DFT results

r²SCAN gives Ba₂Cu₂FeF₁₂ (11̄0) in P1̄ (top layer F, then F) a surface energy per unit area of 0.39 J/m2. r²SCAN+rVV10 predicts that C₅H₆AgN₃O₃ in P1 has an interlayer spacing in the crystal of 6.83 Å and a min. interlayer contact length of 2.00 Å. r²SCAN gives a dilute Mo solute in Zr5Te4 in I4/m (remark: it replaces Zr; with a chemical potential of -0.33 eV for the replaced atom) a solution energy relative to the elemental solute of 0.72 eV. r²SCAN+rVV10 gives Ca₈Sb₅Te (301) in I4̄ (top layer Ca, then Sb) an E_vac − EF of 3.56 eV.